First-principles data

Compound	Space group	Case	Theory	Result
GeS₂	Fdd2	-	DFT-HSE06	calculated min. direct gap 3.717 eV
CsNaZnS2	C2/c	-	optPBE-vdW	calculated min. direct gap 2.443 eV
Al₃Ga₂Sb₂As₃	Cm	ε_biax = +0.5% in the (001) plane	DFT-r2SCAN	calculated min. direct gap 1.337 eV
BeAg₂TiS₄	I4̄2m	uniaxially strained by -2% along [100]	TPSSh	calculated min. direct gap 1.935 eV; total energy per atom referenced to zero strain 0.915 meV/atom; uniaxial normal stress (compression negative) -0.665 GPa